crystal & symmetry & case & method & remark & result \\
\hline
Ge2C3 & R3m & sheet, 1 monolayer & DFT (LDA) & doubtful & workfunction 4.74 eV \\
PdNiSi2 & P21/m & - & DFT-r2SCAN & - & density of electronic states g(E) within roughly 0.2 eV on either side of the Fermi level 0.289 states/eV per atom \\
yttrium indium aluminum nitride Y4InAlN6 & P3m1 & In_Y[0] (site 4 of 4), 36-atom supercell & DFT-PBEsol & - & average nearest-neighbor outward relaxation at the defect site -0.020 Å; largest host-atom relaxation distance 0.163 Å \\
strontium cadmium fluoride SrCdF4 & P4/mmm & - & LDA (VWN) & doubtful: it includes the strain energy of another functional's geometry & mixing energy relative to CdF2 and SrF2 in the Fm-3m structure 25.86 meV per atom \\
GeSi5 & P2/m & B_Si (site 5 of 5), 5% B substitution & GFN1-xTB (tight binding) & - & calculated largest eigenvalue gap in the neighborhood of the Fermi level 0.374 eV; calculated ε(lowest unoccupied) − ε(highest occupied) 0.000 eV \\
indium gallium aluminum sulfide InGaAl2S6 & Cm & (010) surface plane, 3.7 Å thick layer & DFT-PBEsol & - & calculated lowest direct bandgap 1.432 eV \\
Fe2AsI & P-6m2 & (11-20) surface plane, 5.6 Å thick layer & DFT-PBEsol & - & workfunction 4.96 eV \\
LuScTa2O8 & P2 & Ir substituting for Ta (site 1 of 2), 1 in 4 & DFT-HSE06 & - & calculated largest eigenvalue gap in the neighborhood of the Fermi level 2.201 eV; calculated ε(lowest unoccupied) − ε(highest occupied) 1.429 eV; cell spin magnetic moment 2 μ_B; maximum site-projected spin moment 1.192 μ_B \\
AgInS2 & Fdd2 & under -1% of biaxial strain in the (110) plane & DFT-PBEsol & - & cell length a 8.122 Å; lattice parameter b 8.292 Å; c 11.23 Å \\
MoSSe & Cm & sheet, 1 monolayer & DFT (LDA) & - & calculated lowest direct bandgap 1.570 eV \\
hafnium ditelluride & P-3m1 & In_Hf, 1 in every 9 substituted & r2SCAN+rVV10 & doubtful: it includes the strain energy of another functional's geometry & energy of substitution 2.46 eV \\
TiTaRu2 & P4/mmm & - & RPBE & doubtful: it includes the strain energy of another functional's geometry & ΔEf -0.51 eV per atom \\